Simulation summary

gaseous CFCl2I⁻, doublet, anion of: dichlorofluoroiodomethane by ωB97X-D3(BJ) -> C partial atomic charge (Hirshfeld) -0.04 e, F partial atomic charge (Hirshfeld) -0.12 e, q_Hirshfeld per Cl atom -0.13 e, I partial atomic charge (Hirshfeld) -0.58 e, unpaired spin population on carbon from Hirshfeld analysis 0.42, unpaired spin population on fluorine from Hirshfeld analysis 0.04
gas-phase dissociative electron attachment e⁻ + MoMeF4 → MoMeF3 + F⁻ by B2GP-PLYP-D3(BJ)//ωB97X-D3(BJ) (remark: not checked against measurements) -> 0 K thermochemical limit for the reaction 0.74 eV
gas-phase dissociative ionization e⁻ + Ir(C5Me5) → Ir⁺ + C5Me5 + 2 e⁻ by r2SCAN-D4//ωB97X-D3(BJ) (remark: not checked against measurements; a ground state's spin is unsure) -> 0 K thermochemical limit for the reaction 12.05 eV
uncovered monoclinic WO3 (001), etch step CH3F(g) → CH3 (on 1 O) + F (on 1 W) (CH3F breaking its C-F bond), 1.08 nm² slab cell by transition-state theory on r2SCAN+rVV10 (remark: not checked against measurements) -> log10 of the rate in s⁻¹ at which a free site reacts over the barrier with the gas at 1 Torr, 250 °C -8.4, log10 of the rate in s⁻¹ at which a free site reacts over the barrier with the gas at 1 Torr, 600 °C -4.5, log10 k (k in s⁻¹) at 25 °C, starting from the adsorbed state -17.0, log10 k (k in s⁻¹) at 250 °C, starting from the adsorbed state -4.7, log10 k (k in s⁻¹) at 600 °C, starting from the adsorbed state 1.8
hydroxylated α-Al2O3(0001) slab carrying 15.3 bridging OH groups per square nanometer of surface, C atom (in C2H6Al; bonded to 3 H and Al; C-Al 1.99 Å) of the adsorbed product of the step O-SiMe3* + Al2Me6 → O-Al2Me5* + SiMe4 (earlier: SiMe3(NMe2) binds at O-H and loses NMe2 as HNMe2), areal coverage of 0.73 per square nanometer by r2SCAN+rVV10 (remark: the product may have lower forms) -> internuclear distance of the carbon-hydrogen bond 1.10 Å, height h above the top non-H atom of the adsorbate-free slab 2.7 Å
SiO2 (silicon dioxide) (space group P3_121, #152), α-quartz phase, tensile loading in the [10-11] direction, remaining stresses relaxed to zero by DFT (PBEsol) (remark: not checked against measurements; the indices depend on the axes' setting, which may be turned 180° about c from the usual one) -> engineering strain at the peak of the tensile stress–strain curve 32.5 %
purple plague (AuAl2), r2SCAN lattice parameters and atomic positions by LAK -> Fermi velocity averaged over the Fermi surface 12.5 ×10⁵ m/s
amorphous SiBCN with 8% H and one added Li atom, charge state q = +1, arithmetic mean over cells by DD-PBE0 on r2SCAN geometries (remark: not checked against measurements; the glass is a bond-switching model; the guest binds to a flaw of the glass in some cells) -> barrier for 10 Å migration out of its deepest site 1.24 eV